Crystal	Space group	Functional	Result
TiNaSe$_{4}$	P2$_{1}$/c	HSE06	calculated least direct gap 1.72 eV
LiCaAs	P63/mmc	r2SCAN+rVV10	calculated least direct gap 1.77 eV
Se$_{6}$S	C2	HSE06	calculated least direct gap 2.66 eV; calculated band gap with spin-orbit coupling 2.52 eV; density 3.49 g/cm³; energy above competing phases 9 meV/atom
RbAl2SbTe2	P-4m2	HSE06+D3	calculated least direct gap 1.83 eV; calculated band gap with spin-orbit coupling 1.61 eV; density 4.58 g/cm³; energy above competing phases 46 meV/atom